Simulation summary

1. Ge(100)-(2×1) with singly Cl-capped dimer atoms and 1.6 O/nm² adsorbed, reaction 1/2 O2(g) → O(surface), A = 1.28 nm² per surface cell: RPBE//r2SCAN+rVV10 (remark: r2SCAN+rVV10 missed its lab check on metals; a rebuilt layer, which a real surface needn't reach) mean energy change of the reaction on going from zero to this coverage -1.86 eV, coverage-averaged reaction energy, 0.8 nm⁻² → this coverage -1.87 eV
2. Si(110), with one H on each top Si atom, after replacing 2.4 H per nm² by I, reaction H(surface) + HI(g) → I(surface) + H2(g), 1.25 nm² cell: RPBE//r2SCAN+rVV10 (remark: r2SCAN+rVV10 missed its lab check on metals) mean energy change of the reaction on going from zero to this coverage -0.50 eV, coverage-averaged reaction energy, 0.8 nm⁻² → this coverage -0.50 eV
3. Cl-covered Ir(100) at a coverage of 20.4 Cl atoms/nm², starting from the clean surface, reaction 1/2 Cl2(g) → Cl(surface), A = 1.18 nm² per surface cell: r2SCAN+rVV10 (remark: this method missed its lab check; a rebuilt layer, which a real surface needn't reach; r2SCAN+rVV10's magnetism here may be an artefact) mean energy change of the reaction on going from zero to this coverage -1.22 eV, coverage-averaged reaction energy, 13.6 nm⁻² → this coverage -0.49 eV
4. N-covered Rh(100) at a coverage of 13.9 N atoms/nm², starting from the clean surface, reaction N(g) → N(surface), A = 1.15 nm² per surface cell: r2SCAN+rVV10 (remark: this method missed its lab check; a rebuilt layer, which a real surface needn't reach; its electronic state is in doubt; r2SCAN+rVV10's magnetism here may be an artefact) mean energy change of the reaction on going from zero to this coverage -4.76 eV
5. initially bare InP(110), after adsorbing 1.4 N per nm², reaction 1/2 N2(g) → N(surface), 1.47 nm² cell: r2SCAN+rVV10 (remark: this method missed its lab check on metals; a rebuilt layer, which a real surface needn't reach; this coverage is unstable against its neighbours, or a lower structure was missed) mean energy change of the reaction on going from zero to this coverage 0.60 eV
6. HBr-adsorbed GaN(101̄0) (surface density 3.0 HBr nm⁻², no preadsorbed species), reaction HBr(g) → HBr(surface, split or whole), A = 0.99 nm² per surface cell: HSE06//r2SCAN+rVV10 (remark: not checked against measurements) mean energy change of the reaction on going from zero to this coverage -3.10 eV, coverage-averaged reaction energy, 2.0 nm⁻² → this coverage -2.83 eV
7. initially bare anatase TiO2(001), after replacing 3.1 O per nm² by 2 F each, reaction O(surface) + 2 HF(g) → 2 F(surface) + H2O(g), 1.28 nm² cell: RPA@PBEsol//r2SCAN+rVV10 (remark: not checked against measurements; the starting surface has a lower form) mean energy change of the reaction on going from zero to this coverage -1.95 eV
8. HCl-adsorbed MgO(100) (surface density 8.5 HCl nm⁻², no preadsorbed species), reaction HCl(g) → HCl(surface, split or whole), A = 1.41 nm² per surface cell: HSE06//r2SCAN+rVV10 (remark: not checked against measurements; a rebuilt layer, which a real surface needn't reach) coverage-averaged reaction energy, 5.7 nm⁻² → this coverage -1.17 eV
9. initially bare amorphous Al2O3, after replacing 2.7 O per nm² by S, reaction O(surface) + H2S(g) → S(surface) + H2O(g), 1.11 nm² cell: HSE06//r2SCAN+rVV10 (remark: not checked against measurements; a rebuilt layer, which a real surface needn't reach; one patch of a glass that a learned potential made) mean energy change of the reaction on going from zero to this coverage 0.24 eV, coverage-averaged reaction energy, 0.9 nm⁻² → this coverage 0.32 eV
10. Br-covered Ru(101̄0) at a coverage of 2.2 Br atoms/nm², starting from the clean surface, reaction 1/2 Br2(g) → Br(surface), A = 0.92 nm² per surface cell: rev-vdW-DF2//r2SCAN+rVV10 (remark: r2SCAN+rVV10 missed its lab check; its electronic state is in doubt; r2SCAN+rVV10's magnetism here may be an artefact) mean energy change of the reaction on going from zero to this coverage -2.51 eV, coverage-averaged reaction energy, 1.1 nm⁻² → this coverage -2.53 eV
11. initially bare tetragonal SrTiO3(001), SrO-ended, after replacing 0.8 O per nm² by 2 F each, reaction O(surface) + 2 HF(g) → 2 F(surface) + H2O(g), 1.21 nm² cell: RPBE//r2SCAN+rVV10 (remark: not checked against measurements) mean energy change of the reaction on going from zero to this coverage -2.59 eV